Computed values

1. clean TiN(100) surface, reaction [CH3O]* + Mo(cht)(CO)3 → [CH3O]Mo(cht)(CO)2* + CO (Mo(cht)(CO)3 = tricarbonyl(cycloheptatriene)molybdenum) at a full inhibitor layer of trimethoxy(propyl)silane (bound by Si(nPr)(OMe)3 → SiC5H13O2* + CH3O*; 1.7 per nm²), less one molecule per cell,, surface cell area 1.78 nm²: r2SCAN+rVV10 (remark: not checked against measurements; a spectator ligand has slipped on or left its metal) reaction energy (from the separated reactants to the adsorbed products) -0.91 eV
2. amorphous HfO2 with 6.7 F per nm², reaction MoCl5 → MoCl4* + Cl* at a full inhibitor layer of (dimethylamino)trimethylsilane (bound by SiMe3(NMe2) + F* → C2H6N* + SiC3H9F; 2.5 per nm²), 1.19 nm² cell: HSE06-D3(BJ)//r2SCAN+rVV10 (remark: not checked against measurements; a surface atom is drawn up, over an unknown barrier; one patch of a glass that a learned potential made; the slab has a lower form) reaction energy (from the separated reactants to the adsorbed products) -1.90 eV